Simulation summary

Q: What does HSE03 give for rutile MnF2 (P42/mnm) (remark: not the ground state; doubtful: the run may have ended in a false, metastable or unconverged electronic or spin state)?
A: The calculated electronic band gap is 3.35 eV.
When it is measured, the band gap is 9.0 eV (rutile).

Q: What does DFT (PBE) give for the (001) surface of tetragonal Fe4Ni intermetallic (I4/mmm) (thickness t = 14.2 Å)?
A: The surface energy σ is 2.42 J/m^2.

Q: What does r2SCAN meta-GGA give for orthorhombic GdScSi2 (gadolinium scandium silicide) (Amm2)?
A: The calculated electronic band gap is 0.00 eV.

Task: estimate the PET-OMAD-S (machine-learned potential) result for monoclinic ordered Sc0.8Al0.2N (C2/m).
Answer: lowest zone-centre optic mode frequency (negative when imaginary) 192.8 cm-1

Q: What does HSE06 hybrid DFT give for NiAs-type chromium monotelluride?
A: The magnetization M is 1.99 μB/atom.
Experimentally, CrTe (P63/mmc) has a saturation moment per atom of 1.25 μB.

Task: estimate the DFT (PBEsol) result for Cu3AgIn3Sn (Pmm2).
Answer: DOS near EF (about ±0.4 eV) 0.330 states/eV per atom

Task: estimate the DFT (PBE) result for rhombohedral Ru2RhNiAl4 intermetallic (R-3m).
Answer: lattice parameter a 4.205 Å and cell parameter along the c axis 20.59 Å

Task: estimate the WC result for the (11-20) surface of rhombohedral ordered AlP0.5Sb0.5 (R3m) (thickness t = 4.1 Å) (remark: doubtful: it includes the strain energy of another functional's geometry).
Answer: surface energy σ 0.58 J/m^2

Task: estimate the r2SCAN meta-GGA result for monoclinic ordered Al0.625Ga0.375As0.5Sb0.5 (Pm).
Answer: formation energy -0.35 eV/atom

Q: What does r2SCAN meta-GGA give for a neutral Te monovacancy (site 5 of 9) in a sheet of Bi5SbTe9 (30-atom supercell, elemental reference states)?
A: The formation enthalpy is 1.60 eV.

Q: What does DFT (PBE) give for a neutral O vacancy (next to 2 Al and 1 Ta) in AlTaO4 (Pbcn) (48-atom cell, from the pure elements) (remark: doubtful: it includes the strain energy of another functional's geometry)?
A: The formation enthalpy is 6.59 eV.

Q: What does PBE+D3(BJ) give for a sheet of Ga2TeSe (P3m1) (1 layer)?
A: The cleaving energy is 0.31 J/m^2.